Simulation summary

We ran DFT-PBEsol on trigonal Ga₃B₃As₄Sb₂ in P3m1 (-1.2% (0001) biaxial strain) and found that its volume is 19 Å3/atom.
When monoclinic MgV₂O₂F₈ in C2/m is calculated with PET-MAD-S 1.6+D3(BJ) (machine-learned potential), the volume is 14 Å3/atom.
We ran DFT (r2SCAN) on Sr2CuN2O8 in C2/m and found that its volume is 13 Å3/atom.
We ran DFT-PBEsol on cubic Rb₂SiH₆ in Fm-3m (-2% (111) biaxial strain) and found that its volume is 14 Å3/atom.
When tetragonal NiAgBi₄ in P4/mmm is calculated with DFT-PBEsol, the volume is 26 Å3/atom.
We ran rev-vdW-DF2 on monoclinic ordered Hf₀.₅Ti₀.₅S₁.₅Se₀.₅ in Cm and found that its volume is 21 Å3/atom.
We ran r2SCAN+rVV10 on AgNi8CuSn2 in P3m1 and found that its volume is 12 Å3/atom.
When TaInF3 in Pm-3m is calculated with DFT (LDA) (remark: doubtful: a missing or small moment may come from starting with too little spin, or none), the volume is 15 Å3/atom.
When orthorhombic Sr₂MgSe₃ in Immm is calculated with PET-OMat-S (machine-learned potential), the volume is 28 Å3/atom.
When rhombohedral Hf₃In₂ in R-3m (2 GPa) is calculated with CHGNet 0.3.0 (machine-learned potential), the volume is 21 Å3/atom.
When trigonal Sc₃UCo₆Ge₂ in P3m1 (+3% (0001) biaxial strain) is calculated with r2SCAN+SOC, the volume is 14 Å3/atom.
We ran hybrid DFT (HSE06) on hexagonal Mg₂PdAl in P6₃/mmc and found that its volume is 18 Å3/atom.